Computed values

At the r²SCAN+rVV10 level, a 5-layer stack of WSe2 in AbA BaB CbC BaB AbA stacking (sites lettered from the bottom, anions in capitals) (remark: not checked against measurements) shows a mean electrostatic potential at layer 5's atoms minus layer 4's (from the bottom) of -7.9 mV and an electron transfer upward from layer 4 to layer 5 of 0.08 ×10¹² cm⁻². According to CCSD(T)//ωB97X-D3(BJ), the gas-phase EI fragmentation TeOF + e⁻ → [TeF]⁺ + O + 2e⁻ (remark: not checked against measurements) has a thermochemical threshold energy at 0 K of 13.05 eV.